DFT results

crystal & symmetry & method & result \\
\hline
KTe2F9 & P-1 & r²SCAN+rVV10 & hydrostatic pressure coefficient of the energy gap 13.9 meV/GPa; theoretical volume deformation potential of the band gap a$_{V}$ -0.33 eV; theoretical logarithmic volume derivative of the minimum direct bandgap -0.07 eV; bulk modulus (K) 23.8 GPa \\
orthorhombic Sr$_{4}$Ag$_{3}$Ga & Pmm2, #25 & r²SCAN & partial DOS of Sr 4d states at E$_{F}$ per eV and Sr atom 0.67; partial DOS of Ag 4d states at E$_{F}$ per eV and Ag atom 0.032; partial DOS of Ga 4s states at E$_{F}$ per eV and Ga atom 0.024; partial DOS of Ga 4p states at E$_{F}$ per eV and Ga atom 1.12 \\
orthorhombic Nd$_{3}$TaO$_{7}$ & C222$_{1}$, #20 & r²SCAN & Ta–O nearest-neighbor distance 1.93 Å; Nd–O nearest-neighbor distance 2.31 Å \\
monoclinic Ba$_{2}$SnS$_{4}$ & P2$_{1}$/c, #14 & HSE & theoretical direct band gap 3.03 eV; theoretical SOC-corrected band gap 3.01 eV; theoretical SOC-corrected minimum direct gap 3.01 eV \\
rhombohedral Cs$_{2}$K$_{2}$ZnSb$_{2}$ & R-3m, #166 & r²SCAN+rVV10 & hole effective mass in the ab plane 2.0 m_0; hole effective mass along the c axis 1.2 m_0 \\
monoclinic LaMoF$_{6}$ & C2/m, #12 & r²SCAN+U & distance to the convex hull 89 meV/atom; ρ 5.08 g/cc \\
orthorhombic Sc$_{3}$RhZn$_{2}$ & Cmmm, #65 & r²SCAN & rigidity modulus 50.3 GPa; Young modulus 129 GPa; Poisson ratio 0.28; ρ 5.73 g/cc; bulk modulus (K) 98.6 GPa; universal anisotropy index A^U 0.68 \\
YAg8Al4 & I4/mmm & r²SCAN & rigidity modulus 37.0 GPa; Young modulus 98.9 GPa; Poisson ratio 0.34; ρ 7.71 g/cc; bulk modulus (K) 101 GPa; universal anisotropy index A^U 0.92 \\
orthorhombic Y$_{2}$ScZn & Imm2, #44 & r²SCAN & mean atoms-in-molecules (AIM) charge on Zn -2.04 e \\
triclinic CoClF$_{2}$ & P-1, #2 & r²SCAN+U+rVV10 shifted to the HSE06 gap & refractive index approximately perpendicular to (001) at a wavelength of 589 nm 1.51; refractive index for 589 nm light polarised at an angle of 12° to the a-axis 1.57; refractive index for 589 nm light polarised at an angle of 14° to the b-axis 1.78 \\
VCoRhGa & F-43m & r²SCAN & stiffness coefficient c$_{11}$ 264 GPa; stiffness coefficient c$_{12}$ 187 GPa; stiffness coefficient c$_{44}$ 130 GPa \\
triclinic NiRu$_{4}$Ir$_{7}$ & P-1, #2 & r²SCAN & mean atoms-in-molecules (AIM) charge on Ni 0.29 e; mean atoms-in-molecules (AIM) charge on Ru 0.27 e; mean atoms-in-molecules (AIM) charge on Ir -0.20 e \\